Simulation summary

TaCo2As2 (P-3m1) / optB86b-vdW / volume: 15 Å³/atom
MnRe2FeB4 (Pm) / HSE06 (remark: doubtful) / volume: 9 Å³/atom
TaTi2AlB (P4/mmm) / HSEsol / volume: 15 Å³/atom
HfVCN (Pmn21) / r2SCAN / volume: 11 Å³/atom